First-principles data

crystal; space group; case; method; remark; calculated E_g [eV]
monoclinic Ca₂CuGe₂ (calcium copper germanide); C2/m; (010)-oriented surface, 4.3 Å film; LDA; -; 0.00
monoclinic chromium tetraphosphide; C2/c; -; HSE06; doubtful; 0.61
ScPtSn; P63mc; -; rev-vdW-DF2; -; 0.00
orthorhombic CSi₂Ge; Pmn2₁; -; HSE06; -; 0.00